La$_3$NiO (#221) was studied in MVS, where its DOS within ~0.2 eV of E$_F$ equals 1.324 states/eV per atom.

Within SevenNet-0 (machine-learned potential), LaPdIn$_4$Ga$_2$ (#123) is found to have a lowest Γ-point phonon frequency excluding acoustic modes (imaginary reported as negative) of 30.62 cm^-1.

Within HSE06+D3, La$_2$Te$_2$S (#166) (biaxially strained by +3% in the (0001) plane) is found to have an ε$_{zz}$ (z normal to the (0001) plane) of -2.304 %.

SeO$_4$ (#15) was studied in rev-vdW-DF2 (remark: not the ground state), where its maximum local spin moment equals 0.458 μ_B.

Within TM, Ba$_2$Al$_2$O$_5$ (#123) is found to have a mean atomic volume of 13.3 Å3/atom.

Within PET-OMat-S (machine-learned potential), Ir$_2$InB (#63) (ε_[010] = +0.5%, uniaxial) is found to have a strain energy E$_s$ of 0.251 meV/atom and an applied uniaxial stress (σ > 0 for tension) of 1.171 GPa.

Within SevenNet-0 (machine-learned potential), Fe$_2$NiPd (#123) (remark: without LO-TO splitting) is found to have a maximum zone-center phonon frequency (no LO-TO splitting) of 231 cm^-1.

ordered InAs$_{0.5}$P$_{0.5}$ (#123) was studied in DFT (PBEsol), where its DOS within ~0.4 eV of E$_F$ equals 0.450 states/eV per atom and its total energy with respect to the P4/nmm-ordered phase equals 5.488 meV/atom.